- orthorhombic Sc$_{4}$As$_{3}$Te (Cmmm, No. 65), Zr$_{\mathrm{Sc}}$ (next to 5 As and 1 Te), 1/16 substitution: HSE06 electronic DOS in a window of about ±0.4 eV centered on the Fermi energy 0.261 states/eV per atom
- NaGeF2Br (P21/m): rSCAN hole effective mass (harmonic mean over directions) 1.703 m_e
- Ba2SrMgSi2 (Pmc21): MACE-MPA-0 (machine-learned potential) modulus of rigidity (Hill average) 19.13 GPa, aggregate Young's modulus Y (VRH) 48.78 GPa, largest normal-mode wavenumber at the simulation cell's Brillouin-zone center 236.1 cm^-1, formation energy referenced to the Pnma phases of BaSrSi and BaMgSi 19.38 meV/atom, VRH Poisson's ratio 0.275, aggregate compressional wave velocity V$_{P}$ 3.983 km/s
- orthorhombic Ge$_{5}$SiC (Imm2, No. 44): PBEsol bulk modulus 89 GPa